First-principles data

RPBE on rescaled r2SCAN geometries predicts that a free-standing 1.77 nm thick (110) film of Cu (Fm-3m) (14 atomic layers) (remark: not checked against measurements) has an energy per atom relative to the bulk crystal at 0 K of 0.110 eV per atom and an excess energy normalized by the nominal surface area at 0 K of 1.29 J m⁻².

scalar-relativistic MP2 predicts that a free pair of neutral barium and tantalum atoms (lowest electronic state found, head-on collision, by centre-of-mass energy) (remark: not checked against measurements; lacks spin-orbit coupling, which matters here; less sure, as one determinant describes the pair poorly) has a distance of closest approach at 1 eV of 2.166 Å and a distance of closest approach at 3 eV of 2.024 Å.

optB88-vdW//PBE0-D3(BJ) gives the gas-phase reaction Ru(cymene)(tmm) → Ru(tmm) + cymene (cymene: p-cymene, tmm: trimethylenemethane) (remark: not checked against measurements) a molar enthalpy of reaction at 298 K of 297.6 kJ/mol.

B3LYP-D4/C-PCM predicts that the second intermediate in the aqueous cleavage of the Si-Si bond of SiH3-SiH3 (a cluster model of silicon) by HO2⁻ (keeping its O-O bond) (3 further explicit waters, etchant at 1 mol/L, associative path; at this point: with the bond broken and a new group on the center) has a Si–Si distance to the leaving group of 4.747 Å, an internuclear separation R(Si–O) of the new bond of 1.689 Å and an angle between the newly bound group and the leaving group at the reaction center of 45 degrees.